DFT results

- Cu₂Ni₃Hf₂ (space group C2/m): r2SCAN reflectance at 450 nm 53 %, reflectance at 550 nm 55 %, reflectance at 633 nm 58 %, reflectance at 650 nm 60 %
- Pt₈CaSrB₂ (space group P6/mmm): r2SCAN reflectance at 450 nm 50 %, reflectance at 550 nm 57 %, reflectance at 633 nm 58 %, reflectance at 650 nm 57 %
- TaTi₂ZrN₄ (space group P2/m): r2SCAN reflectance at 450 nm 63 %, reflectance at 550 nm 84 %, reflectance at 633 nm 90 %, reflectance at 650 nm 90 %
- PdNi₃Se₈ (space group C2/m): r²SCAN+rVV10 reflectance at 450 nm 52 %, reflectance at 550 nm 54 %, reflectance at 633 nm 54 %, reflectance at 650 nm 54 %
- 1T'-TaTe₂ (space group C2/m): r²SCAN+rVV10 reflectance at 450 nm 36 %, reflectance at 550 nm 39 %, reflectance at 633 nm 42 %, reflectance at 650 nm 41 %
- PtRuYGe₂ (space group I4̄m2): r2SCAN reflectance at 450 nm 40 %, reflectance at 550 nm 43 %, reflectance at 633 nm 54 %, reflectance at 650 nm 54 %
- InIrNiMg (space group F4̄3m): r2SCAN reflectance at 450 nm 49 %, reflectance at 550 nm 57 %, reflectance at 633 nm 59 %, reflectance at 650 nm 60 %
- ZrTi2Ga (space group P4/mmm): r2SCAN reflectance at 450 nm 56 %, reflectance at 550 nm 55 %, reflectance at 633 nm 56 %, reflectance at 650 nm 55 %
- Pd₃Se₂ (space group C2/c): r2SCAN reflectance at 450 nm 54 %, reflectance at 550 nm 53 %, reflectance at 633 nm 59 %, reflectance at 650 nm 59 %
- AlAgY (space group C2/m): r2SCAN reflectance at 450 nm 43 %, reflectance at 550 nm 51 %, reflectance at 633 nm 55 %, reflectance at 650 nm 56 %
- Al₃Pt₄Sr₂Ge (space group P4̄m2): r2SCAN reflectance at 450 nm 56 %, reflectance at 550 nm 66 %, reflectance at 633 nm 64 %, reflectance at 650 nm 63 %
- Ga₄InMg (space group F4̄3m): r2SCAN reflectance at 450 nm 91 %, reflectance at 550 nm 91 %, reflectance at 633 nm 90 %, reflectance at 650 nm 91 %